With r2SCAN, we obtain for MnCo<sub>3</sub>Ga<sub>4</sub> [P4/mmm] a shear modulus of 72 GPa and a Young's modulus of 186 GPa.

Calculations on ScNi4Ag [F-43m] with r2SCAN yield a shear modulus of 82 GPa and a Young's modulus of 211 GPa.

Calculations on MgCdSeS [P3m1] with r²SCAN+rVV10 yield a shear modulus of 17 GPa and a Young's modulus of 45 GPa.

Calculations on Na<sub>3</sub>InCl<sub>6</sub> [P-31c] with r²SCAN+rVV10 yield a shear modulus of 9 GPa and a Young's modulus of 24 GPa.

Calculations on Mn<sub>3</sub>Co<sub>4</sub>Al [Im-3m] with r2SCAN yield a shear modulus of 124 GPa and a Young's modulus of 309 GPa.

With r2SCAN, we obtain for Ti<sub>2</sub>Be<sub>17</sub> [R-3m] a shear modulus of 157 GPa and a Young's modulus of 337 GPa.

With r2SCAN, we obtain for Sr4Pd3Ge [Pmm2] a shear modulus of 15 GPa and a Young's modulus of 39 GPa.

Calculations on Mg2ZnAs2 [P3m1] with r²SCAN+rVV10 yield a shear modulus of 32 GPa and a Young's modulus of 83 GPa.

Calculations on monoclinic double perovskite Sr2CoWO6 with r²SCAN+U yield a shear modulus of 65 GPa and a Young's modulus of 170 GPa.

Calculations on Hf<sub>3</sub>Co<sub>2</sub>Si<sub>3</sub> [Cmcm] with r2SCAN yield a shear modulus of 112 GPa and a Young's modulus of 278 GPa.

Calculations on Ba2TeCl2 [P-3m1] with r2SCAN yield a shear modulus of 14 GPa and a Young's modulus of 38 GPa.

Calculations on TiCoRuAl [F-43m] with r2SCAN yield a shear modulus of 136 GPa and a Young's modulus of 336 GPa.